Crystal & Space group & Case & Theory & Remark & Result \\
\hline
AuCu2 & P-3m1 & -3% uniaxial strain along [0001] & revPBE & without LO-TO splitting & highest phonon wavenumber at q = 0 (without LO–TO splitting) 234 1/cm \\
TiSSe & - & 2D slab & DFT-PBEsol & - & average nearest-neighbor distance ⟨d$_{NN}$⟩ 2.443 Å; thickness between the outermost atoms 2.973 Å; lattice constant a 3.412 Å; ⟨d⟩ from the Ti site to its 6 NNs 2.470 Å \\